At the r2SCAN level, Ca1 Cu5 In1 (R-3m) shows a reflectance (450 nm) of 56 %, a reflectance (550 nm) of 65 %, a reflectance (633 nm) of 74 % and a reflectance (650 nm) of 75 %.
According to r2SCAN, CoPdAu (P4/nmm) has a reflectance (450 nm) of 57 %, a reflectance (550 nm) of 64 %, a reflectance (633 nm) of 69 % and a reflectance (650 nm) of 69 %.
According to r2SCAN+rVV10, Cu1 K1 S1 Te2 Zr1 (Cmcm) has a reflectance (450 nm) of 31 %, a reflectance (550 nm) of 39 %, a reflectance (633 nm) of 38 % and a reflectance (650 nm) of 37 %.
According to r2SCAN, Ag5 Cu2 (I4/mmm) has a reflectance (450 nm) of 63 %, a reflectance (550 nm) of 82 %, a reflectance (633 nm) of 94 % and a reflectance (650 nm) of 95 %.
According to r2SCAN+rVV10, Nb2 Se6 W1 (C2/m) has a reflectance (450 nm) of 35 %, a reflectance (550 nm) of 41 %, a reflectance (633 nm) of 40 % and a reflectance (650 nm) of 39 %.
According to r2SCAN, Ni1 P1 Pt1 (P21/m) has a reflectance (450 nm) of 44 %, a reflectance (550 nm) of 49 %, a reflectance (633 nm) of 56 % and a reflectance (650 nm) of 57 %.
At the r2SCAN level, Ca1 In1 Mg1 (P-62m) shows a reflectance (450 nm) of 60 %, a reflectance (550 nm) of 63 %, a reflectance (633 nm) of 67 % and a reflectance (650 nm) of 68 %.
According to r2SCAN, Pd1 Pt1 Sr2 (P21/m) has a reflectance (450 nm) of 43 %, a reflectance (550 nm) of 40 %, a reflectance (633 nm) of 45 % and a reflectance (650 nm) of 45 %.